{"compound": "sodium cadmium arsenide (NaCd4As3)", "space_group": "#166", "system": "(11-20) surface, 6.7 Å film", "method": "DFT-r2SCAN", "mean nearest-neighbor separation [Å]": 2.711, "film thickness (nucleus to nucleus) [Å]": 5.000, "minimum interatomic distance [Å]": 2.589}
{"compound": "Sn4GeTe5", "space_group": "#166", "system": "(11-20) surface, 8.8 Å film", "method": "DFT-PBEsol", "mean nearest-neighbor separation [Å]": 2.912, "film thickness (nucleus to nucleus) [Å]": 6.846, "minimum interatomic distance [Å]": 2.774}
{"compound": "W-Ag compound W5Ag2", "space_group": "#12", "system": "(110) surface, 8.7 Å film", "method": "DFT-r2SCAN", "mean nearest-neighbor separation [Å]": 2.589, "film thickness (nucleus to nucleus) [Å]": 7.482, "minimum interatomic distance [Å]": 2.456}
{"compound": "Ba-Mg-Au-Ag compound BaMg2AuAg", "space_group": "#107", "system": "(100) surface, 6.7 Å film", "method": "DFT-r2SCAN", "mean nearest-neighbor separation [Å]": 2.901, "film thickness (nucleus to nucleus) [Å]": 4.501, "minimum interatomic distance [Å]": 2.698}
{"compound": "Co-Pt compound CoPt8", "space_group": "#139", "system": "(110) surface, 5.8 Å film", "method": "DFT-r2SCAN", "mean nearest-neighbor separation [Å]": 2.671, "film thickness (nucleus to nucleus) [Å]": 3.727, "minimum interatomic distance [Å]": 2.669}
{"compound": "ThSe2Cl2", "space_group": "C2/m", "system": "sheet, 1 layer", "method": "r²SCAN+D3(BJ)", "mean nearest-neighbor separation [Å]": 2.617, "thickness excluding van der Waals radii [Å]": 4.473, "unit-cell parameter a [Å]": 6.974, "b-axis length [Å]": 13.31}
{"compound": "ytterbium hexaboride (YbB6)", "space_group": "#221", "system": "(110) surface, 8.7 Å film", "method": "DFT-r2SCAN", "mean nearest-neighbor separation [Å]": 1.834, "film thickness (nucleus to nucleus) [Å]": 7.540, "minimum interatomic distance [Å]": 1.623}
{"compound": "SrMnF6", "space_group": "R-3m", "system": "(11-20) surface, 7.1 Å film", "method": "DFT-HSE06", "mean nearest-neighbor separation [Å]": 1.894, "film thickness (nucleus to nucleus) [Å]": 6.181, "minimum interatomic distance [Å]": 1.764}
{"compound": "Ti-Ta-Zn compound Ti2Ta2Zn", "space_group": "#69", "system": "(010) surface, 8.7 Å film", "method": "DFT-r2SCAN", "mean nearest-neighbor separation [Å]": 2.728, "film thickness (nucleus to nucleus) [Å]": 6.463, "minimum interatomic distance [Å]": 2.617}
{"compound": "manganese cobalt silicide (Mn3CoSi)", "space_group": "#198", "system": "(001) surface, 11.9 Å film", "method": "DFT-PBEsol", "remark": "doubtful: the cells may differ in a second way, such as a distortion that only some of them made, so their differences needn't come from the stated change", "mean nearest-neighbor separation [Å]": 2.274, "film thickness (nucleus to nucleus) [Å]": 10.89, "minimum interatomic distance [Å]": 2.190}
{"compound": "CoPdNi3", "space_group": "R3m", "system": "(11-20) surface, 7.6 Å film", "method": "DFT-r2SCAN", "mean nearest-neighbor separation [Å]": 2.388, "film thickness (nucleus to nucleus) [Å]": 6.928, "minimum interatomic distance [Å]": 2.306}
{"compound": "BiCoO3", "space_group": "Pnma", "system": "(001) surface, 10.6 Å film", "method": "DFT-HSE06", "mean nearest-neighbor separation [Å]": 1.946, "film thickness (nucleus to nucleus) [Å]": 9.537, "minimum interatomic distance [Å]": 1.783}
{"compound": "tetragonal YNbO4", "space_group": "I41/a", "system": "(101) surface, 9.3 Å film", "method": "DFT-r2SCAN", "mean nearest-neighbor separation [Å]": 1.935, "film thickness (nucleus to nucleus) [Å]": 8.575, "minimum interatomic distance [Å]": 1.830}
{"compound": "Zr5C4", "space_group": "R-3m", "system": "(10-11) surface, 8.6 Å film", "method": "DFT-r2SCAN", "mean nearest-neighbor separation [Å]": 2.196, "film thickness (nucleus to nucleus) [Å]": 7.560, "minimum interatomic distance [Å]": 2.105}
{"compound": "Ca-Pd-Bi compound Ca2Pd2Bi", "system": "(100)-oriented slab, about 8 Å thick (on the ordered crystal's own axes), with Ba for the outermost Ca", "method": "DFT-PBEsol", "mean nearest-neighbor separation [Å]": 2.862, "thickness excluding van der Waals radii [Å]": 7.018, "nearest-neighbour separation between a substitutional atom and the host film [Å]": 3.098}
{"compound": "cadmium diarsenide (CdAs2)", "space_group": "#92", "system": "(001) surface, 20.6 Å film", "method": "DFT-HSE06", "mean nearest-neighbor separation [Å]": 2.483, "film thickness (nucleus to nucleus) [Å]": 18.62, "minimum interatomic distance [Å]": 2.400}
{"compound": "Na-Li-Ca-Bi compound Na2Li2CaBi2", "space_group": "#166", "system": "(11-20) surface, 7.4 Å film", "method": "DFT-HSE06", "mean nearest-neighbor separation [Å]": 2.985, "film thickness (nucleus to nucleus) [Å]": 5.517, "minimum interatomic distance [Å]": 2.792}
{"compound": "Hf4C3N", "space_group": "P4/mmm", "system": "(110) surface, 9.2 Å film", "method": "DFT-r2SCAN", "mean nearest-neighbor separation [Å]": 2.232, "film thickness (nucleus to nucleus) [Å]": 6.991, "minimum interatomic distance [Å]": 2.138}
{"compound": "La-Rh-In compound LaRhIn", "space_group": "#189", "system": "(10-10) surface, 6.5 Å film", "method": "DFT-r2SCAN", "mean nearest-neighbor separation [Å]": 2.817, "film thickness (nucleus to nucleus) [Å]": 5.190, "minimum interatomic distance [Å]": 2.731}
{"compound": "rubidium silver tantalum sulfide (Rb2AgTaS4)", "space_group": "#70", "system": "(010) surface, 10.1 Å film", "method": "DFT-HSE06", "mean nearest-neighbor separation [Å]": 2.564, "film thickness (nucleus to nucleus) [Å]": 9.325, "minimum interatomic distance [Å]": 2.270}
{"compound": "calcium bismuth fluoride (CaBi2F8)", "system": "(100)-oriented slab, about 8 Å thick (on the ordered crystal's own axes), with Br for the outermost F", "method": "DFT-PBEsol", "mean nearest-neighbor separation [Å]": 2.399, "thickness excluding van der Waals radii [Å]": 9.900, "nearest-neighbour separation between a substitutional atom and the host film [Å]": 2.715}
{"compound": "NiGaO3", "system": "(001) film, about 9 Å thick ({0001} on the underlying hexagonal axes), with In for the outermost Ga", "method": "DFT-PBEsol", "mean nearest-neighbor separation [Å]": 1.893, "thickness excluding van der Waals radii [Å]": 7.201, "nearest-neighbour separation between a substitutional atom and the host film [Å]": 2.010}
{"compound": "Ta-Mo compound Ta2Mo", "space_group": "#12", "system": "(100) surface, 16.0 Å film", "method": "DFT-r2SCAN", "mean nearest-neighbor separation [Å]": 2.710, "film thickness (nucleus to nucleus) [Å]": 14.54, "minimum interatomic distance [Å]": 2.497}
{"compound": "Sc5S2", "space_group": "C2/c", "system": "(001) surface, 6.2 Å film", "method": "DFT-r2SCAN", "mean nearest-neighbor separation [Å]": 2.572, "film thickness (nucleus to nucleus) [Å]": 4.978, "minimum interatomic distance [Å]": 2.522}